Computed values

Task: estimate the GLLB-SC result for HfSiC2 (R3m) (-0.5% biaxial strain in the (0001) plane).
Answer: calculated Eg^dir 2.406 eV